Simulation summary

tetragonal Cs$_2$VF$_5$ (P4/mmm)
functional: r2SCANh
theoretical band gap: 2.9 eV

rhombohedral Y$_2$Fe$_{17}$ (R$\bar{3}$m)
functional: r2SCAN meta-GGA
density: 7.16 g/cm³
energy above competing phases: 12 meV/atom
cohesive energy: 4.61 eV/atom
states at Fermi level: 0.49 per eV per atom
expt.: Y2Fe17 (Th2Ni17 type, P63/mmc): density = 7.267 g/cm³ (X-ray density)

tetragonal NbBO$_4$ (I4$_1$/amd)
functional: r2SCAN, Reuss's bound at 300 K
Reuss bulk modulus at 300 K by r2SCAN: 262.0 GPa

monoclinic CaFe$_5$As$_3$ (P2$_1$/m)
functional: r2SCAN+DMFT at 600 K with a fixed double counting
magnetic ions' share of the states at the poorer edge of the gap by DMFT, taken as 0 if there is no gap or a wide band sets it: 0.00 %
mean lasting moment of the Fe atoms by DMFT: 1.72 μB

Rb2Mn3O4 (C2/c)
functional: the RPA on the spins' coupling (on r2SCAN+U's orbitals)
lead of parallel spins by the RPA: -132 meV per magnetic atom

cubic Cr$_4$GeSe$_8$ (F$\bar{4}$3m)
functional: r2SCAN meta-GGA
energy of formation: -0.7 eV per atom

Ca4AsBr5 (Cmmm)
functional: r2SCAN meta-GGA
volume: 31 Å³ per atom

tetragonal CdIn$_2$SiAs$_4$ (I$\bar{4}$2m)
functional: r2SCAN meta-GGA
bulk modulus: 62 GPa